Crystal & Space group & Case & Method & Remark & Result \\
\hline
amorphous HfO$_{2}$/amorphous Al$_{2}$O$_{3}$ heterostructure & - & Al atom (bonded to 3 O at 1.76 to 1.80 Å and 1 Al at 2.72 Å; 1.6 Å from the defect's centre; 3.1 Å into the amorphous Al2O3 from the interface) at an O vacancy (charge 0; 3.1 Å into the amorphous Al2O3 from the interface) in a stack & HSE06 ΔSCF & atoms' shifts narrowly missed their lab check; one small model of the interface; the frozen core made Al's shifts 12% off in test molecules & Al 2p core-level shift (CLS) referenced to the same atom in the defect-free cell -0.51 eV \\
cubic Y2O3 & Ia-3 & Al on Y's site next to a vacancy of O, charge +2, on the Y site with 6 O at 2.25 to 2.33 Å, atom: Al with 4 O at 1.82 to 1.85 Å, part of the defect & HSE06 ΔSCF on r2SCAN geometries & such values missed their lab check, which had only other elements & Al 2p core-level binding energy shift relative to substitutional Al on the Y site in charge state 0 0.47 eV \\